Computed values

| Crystal | Case | Theory | Result |
|---|---|---|---|
| pre-abstraction complex for TaI$_{5}$ + SiCl$_{3}$ → TaI$_{4}$ + SiCl$_{3}$I (gas phase) | doublet | ωB97X-D3(BJ) | Ta–I distance (bond broken in the reaction) 2.65 Å; Ta-I Mayer bond order (bond broken by the reaction) 1.21; r_Si–I (bond formed during the reaction) 4.16 Å; bond order (Mayer) of the Si–I bond formed on going from reactants to products 0.00 |
| the gas-phase abstraction TaI5 + SiCl3 → TaI4 + SiCl3I | - | ωB97X-D3(BJ) | length of the first reactant's tantalum–iodine bond undergoing reaction 2.61 Å; Mayer bond order (MBO) of the reactive Ta–I bond in the first reactant 1.26; Ta Hirshfeld charge (first reactant) 0.34 e |